Computed values

WMoSe₄ (space group Pmma), neutral vacancy on the Se sublattice (V_Se) (next to 1 Mo and 2 W), 24-atom supercell, elemental reference states; r2SCAN+rVV10 (remark: doubtful: it includes the strain energy of another functional's geometry); formation energy E_f 3.57 eV